reaction Ir(EtCp)(cod)* → Ir(EtCp)* + cod* on Ir(111) precovered with 3.7 CO per nm², 1.61 nm² cell, cod: 1,5-cyclooctadiene | harmonic transition-state theory on optB88-vdW//rev-vdW-DF2 (remark: the same calculation in rev-vdW-DF2 missed its lab check on clean surfaces' barriers; the barrier may be too high, as the path starts above the reactants' lowest state; a lower path, on which other bonds change too, may exist; DFT didn't follow the whole path; may be too fast, as any rise to the separated fragments isn't counted) | log10 of the forward rate constant in s⁻¹ (200 °C) -6.3 | log10 of the forward rate constant in s⁻¹ (300 °C) -2.9 | log10 of the forward rate constant in s⁻¹ (400 °C) -0.4 | log10 of the reaction probability per collision from the gas (300 °C, if the layer doesn't block it) -6.5
the reaction Al(acac)* → Al* + acac* on Rh(100), acac: acetylacetonate | harmonic transition-state theory on RPBE//rev-vdW-DF2 (remark: DFT didn't follow the whole path) | log10 of the forward rate constant in s⁻¹ (200 °C) 3.1 | log10 of the forward rate constant in s⁻¹ (300 °C) 4.9 | log10 of the forward rate constant in s⁻¹ (400 °C) 6.2 | log10 of the backward rate constant in s⁻¹ (300 °C, per site at unit coverages) 9.7
dissociation of adsorbed Al(acac)(CH$_3$)$_2$ into adsorbed Al(acac)(CH$_3$) and CH$_3$ on Ru(10$\bar{1}$1), acac: acetylacetonate | harmonic transition-state theory on optB88-vdW//rev-vdW-DF2 (remark: the same calculation in rev-vdW-DF2 missed its lab check on barriers) | log10 of the forward rate constant in s⁻¹ (200 °C) 11.8 | log10 of the forward rate constant in s⁻¹ (300 °C) 11.9 | log10 of the forward rate constant in s⁻¹ (400 °C) 12.1 | log10 of the backward rate constant in s⁻¹ (300 °C, per site at unit coverages) 6.3 | log10 of the reaction probability per collision from the gas (300 °C) 0.0
MoF$_5$* → MoF$_4$* + F* on Mo(110) precovered with 10.7 NH/nm², simulation cell of 1.12 nm² in the surface plane | harmonic transition-state theory on rev-vdW-DF2 (remark: this method missed its lab check on clean surfaces' barriers; the layer rearranges into a higher form than its reference, and a lower one may exist; an adsorbed state may be short-lived; it may split as it lands; the barrier may be too high, as the path starts above the reactants' lowest state; the saddle has no imaginary mode on a rigid slab; may be too fast, as any rise to the separated fragments isn't counted) | log10 of the forward rate constant in s⁻¹ (200 °C) 6.5 | log10 of the forward rate constant in s⁻¹ (300 °C) 7.6 | log10 of the forward rate constant in s⁻¹ (400 °C) 8.4
reaction Ni(dmap)2* → Ni(dmap)* + dmap* on Ni/Si-terminated NiSi(111) precovered with 2.6 N(CH3)2 per nm², 1.54 nm² cell, dmap: 1-dimethylamino-2-propoxide | harmonic transition-state theory on optB88-vdW//rev-vdW-DF2 (remark: the same calculation in rev-vdW-DF2 missed its lab check on clean surfaces' barriers; the layer rearranges into a higher form than its reference, and a lower one may exist; may be too fast, as any rise to the separated fragments isn't counted) | log10 of the forward rate constant in s⁻¹ (200 °C) 11.1 | log10 of the forward rate constant in s⁻¹ (300 °C) 11.3 | log10 of the forward rate constant in s⁻¹ (400 °C) 11.5
reaction HfHCp(NH)Cl* → HfHCpCl* + NH* on Hf/N-terminated HfN(100) | harmonic transition-state theory on r2SCAN+rVV10//rev-vdW-DF2 (remark: the same calculation in rev-vdW-DF2 missed its lab check on barriers) | log10 of the forward rate constant in s⁻¹ (200 °C) -5.4 | log10 of the forward rate constant in s⁻¹ (300 °C) -2.2 | log10 of the forward rate constant in s⁻¹ (400 °C) 0.0 | log10 of the backward rate constant in s⁻¹ (300 °C, per site at unit coverages) 9.4